First-principles data

r2SCAN+rVV10 predicts that monoclinic BaLi₂GeTeS₃ (Cm, no. 8) has a barycentre of the filled part of the Te 5s band referenced to the valence band edge Ev of -10.04 eV, a 5p orbital population per Te atom (occupied states) of 4.9, a barycentre of the filled part of the Te 5p band referenced to the valence band edge Ev of -1.40 eV, a 3p orbital population per S atom (occupied states) of 5.0 and a barycentre of the filled part of the S 3p band referenced to the valence band edge Ev of -2.17 eV.

r2SCAN shifted to the HSE06 gap + SOC predicts that rhombohedral NpMg₂LiO₆ (R3, no. 146) has a n(0) of 2.05, a high-frequency relative permittivity of 4.20, a RI at 589 nm of 2.14, a long-wavelength birefringence of 0.034, a double refraction for 589 nm light of 0.052 and an Abbe's number of 11.

DFT (r2SCAN) gives Ti6FeZn (I4/mmm) a CIE L* of 78, a CIELAB a* of 1, a yellowness (b*) of 1 and a chroma C* of 1.

DFT (r2SCAN) gives orthorhombic AlZn₂La₆ (Immm, no. 71) a density of electronic states at εF of 1.29 per eV per atom.

DFT (r2SCAN) gives tetragonal In₂NbHf₅ (I4/mmm, no. 139) a 5d orbital population per Hf atom (occupied states) of 3.0, a normalized first moment of the occupied Hf 5d projected density of states about EF of -1.77 eV, a 4d orbital population per Nb atom (occupied states) of 4.2, a normalized first moment of the occupied Nb 4d projected density of states about EF of -1.87 eV, a 5s orbital population per In atom (occupied states) of 1.0 and a normalized first moment of the occupied In 5s projected density of states about EF of -6.21 eV.

DFT (r2SCAN) gives monoclinic Ga₄InBa₃ (C2/m, no. 12) a volume of 31.3 Å3/atom.

r2SCAN+rVV10 predicts that monoclinic Bi₄Pt (C2/c, no. 15) has an avg. Bader vol. (Pt) of 24.8 Å³ and an avg. Bader vol. (Bi) of 32.0 Å³.

DFT (r2SCAN) predicts that Sr2RhZn3 (Pmm2) has a distance between the nearest rhodium and zinc atoms of 2.47 Å, a first-neighbor distance r(Zn–Zn) of 2.55 Å, a distance between the nearest strontium and rhodium atoms of 3.25 Å and a distance between the nearest strontium and zinc atoms of 3.25 Å.

DFT (r2SCAN) predicts that monoclinic MoGdO₄F (P2₁/c, no. 14) has a G of 36.5 GPa, a Young's modulus of 95.8 GPa, a ν of 0.31, a theoretical density of 5.52 g/cc, a bulk modulus −V(∂P/∂V) of 85.8 GPa and an AU of 0.19.

DFT (r2SCAN) predicts that monoclinic LiAl(SO₄)₂ (lithium aluminum sulfate) (C2/m, no. 12) has a b-axis hole mass mh,b of 1.4 mₑ, an effective mass of holes in a direction inclined at 19° to [101] of 1.9 mₑ and an effective mass of holes in a direction inclined at 10° to [10−1] of 6.0 mₑ.

DFT (r2SCAN) predicts that tetragonal IrCo₂Ta₂ (P4/mbm, no. 127) has a first-neighbor distance r(Co–Co) of 2.27 Å, a distance between the nearest tantalum and cobalt atoms of 2.45 Å and a distance between the nearest cobalt and iridium atoms of 2.70 Å.

r2SCAN+rVV10 gives monoclinic C₈H₁₀BrN₃O₂ (Cc, no. 9) a principal component of the electric field gradient at the bromine site of -4.62 ×10²¹ V/m², an electric field gradient asymmetry η at the bromine nucleus of 0.44, an abs(CQ) for Br of 34.5 MHz and a highest zero-field quadrupole resonance frequency of the Br nuclei of 17.8 MHz.